amorphous In-Ga-Zn-O (In:Ga:Zn = 2:1:2), O atom (bonded to 2 In, 1 Ga and 1 Zn; 2.26 Å from the defect) at an O vacancy (charge +2; the missing O was bonded to 2 In, 1 Ga and 1 Zn; nearest metals Ga at 1.6 Å, Zn at 1.9 Å, In at 2.5 Å, In at 2.7 Å and In at 3.3 Å) | HSE06 on r2SCAN geometries (remark: such values missed their lab check; a learned potential made the glass; includes a lasting rearrangement of the glass; the sign means little, as η is near 1) | nuclear quadrupole coupling constant C_Q of ¹⁷O 3.58 MHz
a-Ga-Zn-O (cation ratio Ga:Zn = 2:1), O atom (bonded to 1 Ga and 2 Zn; 2.73 Å from the defect) at an O vacancy with two H 3.4 and 5.8 Å away (charge +2; as one H on metal and a hydroxyl; the missing O was bonded to 2 Ga and 1 Zn; the metals nearest to the vacant site are Ga at 1.7 Å, Ga at 2.0 Å, Zn at 2.2 Å, Ga at 3.3 Å and Zn at 3.4 Å) | LAK on r2SCAN geometries (remark: such values missed their lab check; a learned potential made the glass; includes a lasting rearrangement of the glass) | nuclear quadrupole coupling constant C_Q of ¹⁷O 4.93 MHz
a-In-Ga-O (cation ratio In:Ga = 1:2), O atom (bonded to 3 Ga; 3.93 Å from the defect) at an O vacancy holding one H (charge -1; as H on metal; the missing O was bonded to 1 In and 3 Ga; nearest metals Ga at 1.4 Å, Ga at 2.0 Å, Ga at 2.3 Å, In at 3.1 Å and Ga at 3.3 Å) | HSE06 on r2SCAN geometries (remark: such values missed their lab check; a learned potential made the glass; metals trap two of the electrons, and in HSE06 such forms are almost never as stable as charge +1) | nuclear quadrupole coupling constant C_Q of ¹⁷O 3.51 MHz
amorphous In-Ga-Zn oxide (In:Ga:Zn = 2:3:1), O atom (bonded to 2 Ga at 1.83 to 1.89 Å), defect-free, quenched sample 7 | r2SCAN with semicore states (remark: such values missed their lab check; a learned potential made the glass) | nuclear quadrupole coupling constant C_Q of ¹⁷O -4.62 MHz
amorphous In-Ga-Zn-O (In:Ga:Zn = 4:1:1), O atom (bonded to 3 In and 1 Zn; 3.91 Å from the defect) at an O vacancy with one H 3.5 Å away (charge -1; as H on metal; the missing O was bonded to 2 In and 1 Ga; the metals nearest to the vacant site are In at 1.7 Å, In at 1.8 Å, In at 2.1 Å, In at 3.0 Å and In at 3.6 Å) | HSE06 on r2SCAN geometries (remark: such values missed their lab check; a learned potential made the glass; it may ionize in a larger cell; metals trap two of the electrons, and in HSE06 such forms are almost never as stable as charge +1) | nuclear quadrupole coupling constant C_Q of ¹⁷O 2.67 MHz
a-In-Zn-O (cation ratio In:Zn = 5:1), O atom (bonded to 3 In and 1 Zn; 3.60 Å from the defect) at an O vacancy (charge 0; the missing O was bonded to 1 In and 2 Zn; nearest metals Zn at 1.6 Å, Zn at 1.6 Å, In at 1.8 Å, In at 3.1 Å and In at 3.6 Å) | LAK on r2SCAN geometries (remark: such values missed their lab check; a learned potential made the glass) | nuclear quadrupole coupling constant C_Q of ¹⁷O 2.18 MHz
amorphous In-Ga-Zn oxide (In:Ga:Zn = 1:4:1), O atom (bonded to 1 In and 2 Ga at 1.84 to 2.13 Å), defect-free, quenched sample 6 | r2SCAN with semicore states (remark: such values missed their lab check; a learned potential made the glass) | nuclear quadrupole coupling constant C_Q of ¹⁷O 5.64 MHz
a-In-Ga-O (cation ratio In:Ga = 2:1), O atom (neighbours In at 2.16 Å (which has 5 O), In at 2.18 Å (4 O), In at 2.27 Å (5 O), In at 2.30 Å (6 O); 2.48 Å from the defect) at an O vacancy holding one H (charge +1; as H on metal; the missing O was bonded to 2 In and 1 Ga; nearest metals In at 1.9 Å, Ga at 2.0 Å, In at 2.5 Å, In at 3.4 Å and In at 3.4 Å) | r²SCAN (remark: such values missed their lab check; a learned potential made the glass) | nuclear quadrupole coupling constant C_Q of ¹⁷O -1.90 MHz | quadrupolar asymmetry parameter ηQ 0.57
amorphous In-Ga-Zn-O (In:Ga:Zn = 3:2:1), O atom (bonded to 3 In and 1 Zn; 3.08 Å from the defect) at an O vacancy (charge +2; the missing O was bonded to 2 In, 1 Ga and 1 Zn; nearest metals In at 2.4 Å, In at 2.5 Å, Ga at 2.6 Å, Zn at 2.9 Å and Zn at 3.0 Å) | LAK on r2SCAN geometries (remark: such values missed their lab check; a learned potential made the glass; the sign means little, as η is near 1) | nuclear quadrupole coupling constant C_Q of ¹⁷O -3.47 MHz
a-In-Ga-O (cation ratio In:Ga = 3:1), O atom (bonded to 3 In and 1 Ga; 3.24 Å from the defect) at interstitial H (charge -1; as a hydroxyl; nearest metals In at 2.5 Å, In at 2.6 Å, In at 2.8 Å, In at 3.0 Å and In at 3.3 Å) | HSE06 on r2SCAN geometries (remark: such values missed their lab check; a learned potential made the glass; it may ionize in a larger cell; metals trap two of the electrons, and in HSE06 such forms are almost never as stable as charge +1) | nuclear quadrupole coupling constant C_Q of ¹⁷O -1.62 MHz
amorphous In-Ga oxide (In:Ga = 1:5), O atom (bonded to 2 Ga; 1.78 Å from the defect) at interstitial H (charge +1; as a hydroxyl; nearest metals Ga at 2.5 Å, Ga at 2.6 Å, In at 2.8 Å, Ga at 2.8 Å and In at 2.9 Å) | LAK on r2SCAN geometries (remark: such values missed their lab check; a learned potential made the glass) | nuclear quadrupole coupling constant C_Q of ¹⁷O -4.27 MHz
amorphous In-Ga-Zn-O (In:Ga:Zn = 1:3:6), O atom (bonded to 1 In, 1 Ga and 2 Zn at 1.94 to 2.20 Å), quenched, defect-free, sample ID 7 | LAK on r2SCAN geometries (remark: such values missed their lab check; a learned potential made the glass) | nuclear quadrupole coupling constant C_Q of ¹⁷O 2.36 MHz